Calculated properties

At the ωB97M-V/SMD//B3LYP-D4 with no outer waters level, aqueous [MoO2(HPO4)(H2PO4)(OH)(H2O)]²⁻ (distorted octahedral, singlet, ligand bound by 2 phosphoryl O, protonated at phosphoryl O ×3; ligand, in any protonation state: phosphate) shows a lowest Wiberg bond order from Mo to the ligand's phosphoryl O of 0.22, a highest Wiberg bond order from Mo to the ligand's phosphoryl O of 0.63, a WBI(Mo–O$_{oxo}$) of 1.74, a WBI(Mo–OH) of 0.65 and a WBI(Mo–OH₂) of 0.21.